Computed values

r²SCAN+rVV10 predicts that CaF₂ (110) (Fm-3m) on a LaOS (201) (Cmce) substrate has an interface separation energy of 0.746 J m-2, a minimum interfacial distance of 2.24 Å and an interfacial dipole shift of -1.24 eV.

HSE06+SOC gives the MgTe/MgSeTe (75% Te) heterojunction, strained to CdTe (001) a conduction band offset ΔEc (positive if lower in MgTe) of -0.263 eV, a valence band offset ΔEv (positive if lower in MgSe₀.₂₅Te₀.₇₅) of 0.0175 eV, a computed bandgap of MgTe of 2.93 eV and a computed bandgap of MgSe₀.₂₅Te₀.₇₅ of 2.69 eV.

DFT (r2SCAN) gives HfTa₃Ni₃Al₅ [Cm, #8] (remark: the magnetic order is undecided) a highest magnetic moment on any atom of 0.20 μ_B, a saturation magnetisation μ_0M_s of 0.00 T, a magnitude of the spin polarization at the Fermi level of 0.00 % and an energy gain of the FM state over the most stable alternative spin configuration of -1 meV per magnetic atom.

DFT (r2SCAN) predicts that Os3Ta on amorphous Al2O3 (remark: a learned potential made the glass; this method failed a lab check: effective work function on HfO₂) has an effective workfunction Φ_eff of 4.48 eV.

r²SCAN+rVV10 gives Na₂S (111) (Fm-3m) on a Sm₂O₂Se (01-11) (P-3m1) substrate an interface separation energy of 0.458 J m-2, a minimum interfacial distance of 2.23 Å and an interfacial dipole shift of -1.10 eV.

r²SCAN+rVV10 gives P-3m1 PdTe2(0001) on P21/c Pd7Se2(100) an interface separation energy of 1.59 J m-2, a minimum interfacial distance of 2.53 Å and a CPD of -0.240 eV.

DFT (r2SCAN) gives the (111) face of CsCl-type YRh an electron work function of 3.3 eV.

HSE06+SOC predicts that the In₀.₃₁₂₅Ga₀.₆₈₇₅As₀.₇₅Sb₀.₂₅/Al₀.₅Ga₀.₅As₀.₄₃₇₅Sb₀.₅₆₂₅ heterojunction, strained to InP (001) has a conduction band offset ΔEc (positive if lower in In₀.₃₁₂₅Ga₀.₆₈₇₅As₀.₇₅Sb₀.₂₅) of 0.851 eV, a valence band offset ΔEv (positive if lower in Al₀.₅Ga₀.₅As₀.₄₃₇₅Sb₀.₅₆₂₅) of 0.0421 eV, a computed bandgap of In₀.₃₁₂₅Ga₀.₆₈₇₅As₀.₇₅Sb₀.₂₅ of 0.495 eV and a computed bandgap of Al₀.₅Ga₀.₅As₀.₄₃₇₅Sb₀.₅₆₂₅ of 1.39 eV.